First-principles data

| compound | system | method | remark | harmonic frequency ω of the band's lowest-frequency mode [cm⁻¹] | harmonic wavenumber of the highest mode in the band [cm⁻¹] | harmonic vibrational wavenumber for light polarised along the surface normal [cm⁻¹] | band position (harmonic, electric vector parallel to the surface) [cm⁻¹] |
|---|---|---|---|---|---|---|---|
| α-cristobalite SiO2(101) with 4.9 single silanols per nm² | band of the bend of OH bonded to Si (mixed with the motion of the slab's own bonds; Si-O stretch of OH bonded to Si; the lower in wavenumber of 2 such; 2 modes per cell) at the reacting site before the step O-HfCl3* + HCOOH → O-HfCl2(O2CH)* + HCl (earlier: HfCl4 binds at O-H and loses Cl as HCl), 1.6 nm² cell | r2SCAN+rVV10 | such values missed their lab check in r2SCAN+rVV10; less sure, as it couples to atoms that were held | 858 | 875 | 874 | 861 |